First-principles data

TiNiCuAl (F-43m), at p = 8 GPa / PET-OMAD-S (machine-learned potential) / softest optical mode frequency at q = 0 (negative if unstable): 142.4 1/cm
BaY2S2Se2 (Cccm), lattice parameters set to BaIn2S2Se2 values / PBEsol / softest optical mode frequency at q = 0 (negative if unstable): -57.03 1/cm / mean high-frequency relative permittivity: 5.968 / direction-averaged n(0): 2.443
CsHgBiF6 (P312) / HISS / softest optical mode frequency at q = 0 (negative if unstable): -35.70 1/cm
Ag2Ga2SSe3 (C2), (001) biaxial strain, ε∥ = +1.6%, ε⊥ = 0 / HSE06 / softest optical mode frequency at q = 0 (negative if unstable): 34.94 1/cm
Ba2ZnSeO6 (Fm-3m) / HSE06 / softest optical mode frequency at q = 0 (negative if unstable): 122.7 1/cm
Ba2Cu (I4/mmm), lattice parameters set to Ba2Ag values / MACE-MPA-0 (machine-learned potential) / softest optical mode frequency at q = 0 (negative if unstable): 40.37 1/cm
Ca2Cu (I4/mmm) / PBEsol / softest optical mode frequency at q = 0 (negative if unstable): 106.4 1/cm / ab-plane electron-phonon resistivity at 300 K: 14.35 μΩ cm / phonon-limited resistivity along the c axis at 300 K: 13.04 μΩ cm / total EPC strength λ: 0.263 / electronic mean free path ℓ at 300 K: 10.21 nm
Pd2In3 (P-3m1), -2.4% (0001) biaxial strain / r2SCAN / softest optical mode frequency at q = 0 (negative if unstable): 97.53 1/cm
InAlB2P4 (Pmm2) / PET-OMat-S (machine-learned potential) / softest optical mode frequency at q = 0 (negative if unstable): 87.32 1/cm
Bi2SnO5 (Cmc2_1) / PBEsol / softest optical mode frequency at q = 0 (negative if unstable): 60.59 1/cm
Pb3CGe2 (I-4m2) / HSE12s / softest optical mode frequency at q = 0 (negative if unstable): 31.87 1/cm
Ga2In2AlN5 (R-3m) / MACE-MPA-0 (machine-learned potential) / softest optical mode frequency at q = 0 (negative if unstable): 68.02 1/cm
Ca4YScS6 (C2/m) / PBEsol / softest optical mode frequency at q = 0 (negative if unstable): 130.0 1/cm
Hf4AuZnN2 (P-6m2) / PBEsol / softest optical mode frequency at q = 0 (negative if unstable): 45.15 1/cm
ScAl2N3 (I-4m2) / GAM / softest optical mode frequency at q = 0 (negative if unstable): 187.6 1/cm / mean high-frequency relative permittivity: 5.396 / direction-averaged n(0): 2.323 / birefringence n∥ − n⊥ relative to the optic axis: 0.034
Sc2ZrIn (P4/mmm) / HSE06 / softest optical mode frequency at q = 0 (negative if unstable): 111.7 1/cm
AuPbAs (P3m1), lattice parameters set to AuSnAs values / PET-OMAD-S (machine-learned potential) / softest optical mode frequency at q = 0 (negative if unstable): 89.29 1/cm
Li3Tl (Fm-3m), +1% (111) biaxial strain / HSE06 / softest optical mode frequency at q = 0 (negative if unstable): 176.9 1/cm
Ga3B4P7 (I-4m2), -3% biaxial strain in the (100) plane, other dimensions held / r2SCAN / softest optical mode frequency at q = 0 (negative if unstable): 84.80 1/cm
Pt2Mo-type VNi2 (Immm), -1.6% (010) biaxial strain / PBEsol / softest optical mode frequency at q = 0 (negative if unstable): 184.8 1/cm
Ag3NbS2TeSe (Cm), +2% (001) biaxial strain / r2SCAN / softest optical mode frequency at q = 0 (negative if unstable): 40.20 1/cm / mean high-frequency relative permittivity: 5.246 / direction-averaged n(0): 2.291
TaPt3 (Pm-3m) / rev-vdW-DF2 / softest optical mode frequency at q = 0 (negative if unstable): 100.3 1/cm
ScSn3C3N (Pm), lattice parameters set to GaSn3C3N values / PBEsol / softest optical mode frequency at q = 0 (negative if unstable): 87.86 1/cm
HfNi (P4/nmm) / HISS / softest optical mode frequency at q = 0 (negative if unstable): 87.94 1/cm